Computed values

Compound; Symmetry; measured; Functional; Result
PbInBr2Cl; Cmcm, orthorhombic; -; r²SCAN+rVV10 shifted to the HSE06 gap; "refractive index at 589 nm (along a) 2.52; refractive index at 589 nm (along b) 2.42; refractive index at 589 nm (along c) 2.34"
lead telluride (PbTe); I4/mmm, tetragonal; PbTe (Fm-3m): refractive index = 5.66 (at 10000 nm, 300 K), refractive index = 5.5 (infrared, over 3.5-40 um); r²SCAN+rVV10 shifted to the HSE06 gap; "refractive index at 589 nm (across c) 8.27; refractive index at 589 nm (along c) 4.57"
triplite-type Co2(PO4)F; -; -; r²SCAN+U shifted to the HSE06 gap; "refractive index at 589 nm (along b) 1.72; refractive index at 589 nm (at 10° from a) 1.72; refractive index at 589 nm (at 19° from c) 1.73"
CdHfGeO5; C2/c, monoclinic; -; r²SCAN shifted to the HSE06 gap; "refractive index at 589 nm (at 5° from a) 1.91; refractive index at 589 nm (nearly perpendicular to the ab plane) 1.94; refractive index at 589 nm (along b) 1.96"